P out-diffusion at the Si-terminated tetragonal MoSi<sub>2</sub>(112) surface (1.2 P atoms/nm², from the lowest-energy site at a depth of 2.15–4.3 Å to the lowest-energy site within 2.15 Å below the surface) was studied in RPBE on rescaled rev-vdW-DF2 geometries (remark: not checked against measurements; metastable, as a structure with a displaced host atom lies over 1 eV lower; the saddle leads to a state with a displaced host atom; not the effective barrier, as the route passes a lower minimum that would trap the atom), where its saddle-point energy relative to the initial site, ZPE not included equals 0.13 eV.
ReI<sub>5</sub> → ReI<sub>4</sub> + I (gas phase) was studied in CCSD(T)//ωB97X-D3(BJ) (remark: not checked against measurements), where its BDE at 0 K equals 1.34 eV.
The S-S pair (SO–SO) in β-Ga<sub>2</sub>O<sub>3</sub> (charge +1, spin 1/2, on the O site with 3 Ga at a mean 1.91 Å and the O site with 3 Ga at a mean 1.91 Å, about Ci symmetry, nucleus: O with 4 Ga at 1.87 to 2.12 Å, 2.88 Å from the atom with the most spin, mean of 2 alike) was studied in PBEsol on HSE06 geometries (remark: this charge is never the stable one), where its isotropic ¹⁷O HFCC equals -10.7 MHz, its A<sub>dip</sub>(¹⁷O) (A∥ = A<sub>iso</sub> + 2A_dip) equals -2.93 MHz, its quadrupolar coupling constant χ of oxygen-17 equals -1.87 MHz and its net spin within the atom's Voronoi cell equals 0.018 electrons.
An O atom (bonded to 1 In, 1 Ga and 1 Zn; to 1 In, 1 Ga and 2 Zn without the defect; 3.25 Å from the defect) at an O vacancy with one H 4.2 Å away (charge -1; as H on metal; the missing O was bonded to 2 In and 2 Ga; the metals nearest to the vacant site are In at 1.6 Å, Zn at 1.8 Å, Ga at 1.9 Å, Ga at 3.1 Å and Ga at 3.6 Å) in amorphous In-Ga-Zn oxide (In:Ga:Zn = 2:3:1) was studied in HSE06 on r2SCAN geometries (remark: such values missed their lab check; a learned potential made the glass; it may ionize in a larger cell; metals trap two of the electrons, and in HSE06 such forms are almost never as stable as charge +1), where its NQCC C_Q for ¹⁷O equals 5.86 MHz.